Calculated properties

Formula & Case & Theory & Remark & Result \\
\hline
interstitial hydrogen close to the interface between Al2O3 and Al0.25Ga0.75N(0001) & 2.4 Å into the Al0.25Ga0.75N from interface 2, the N face, (000-1), of Al0.25Ga0.75N against Al2O3, bonded to 1 N at charge +1, bonded to 2 Al + 1 Ga at charge -1 & r²SCAN & one site in one model; the same calculation in HSE06 missed its lab check & (+1/-1) charge transition level above the VBM of Al0.25Ga0.75N 2.64 eV \\
interstitial H near the interface of SiO2 on the polar faces of Al0.25Ga0.75N & 4.8 Å into the Al0.25Ga0.75N from interface 2, the N face, (000-1), of Al0.25Ga0.75N against SiO2, bonded to 1 N at charge +1, bonded to 3 Al at charge -1 & HSE06 & one site in one model; a metastable level; this method missed its lab check & (0/-1) charge transition level above the VBM of Al0.25Ga0.75N 1.70 eV; trap level (0/-1) below E_C of Al0.25Ga0.75N 2.02 eV; (0/-1) charge transition level above the VBM of amorphous SiO2 2.64 eV; thermodynamic transition level (0/-1), energy below the conduction band minimum of amorphous SiO2 4.83 eV \\